Calculations on Ba2Sr2Bi2O (space group I4/mmm) with DFT-HSE06 (remark: doubtful: the cell and its end members may not have kept one structure) yield a formation energy referenced to the I4/mmm phases of Ba₄Bi₂O and Sr₄Bi₂O of 83.47 meV per atom.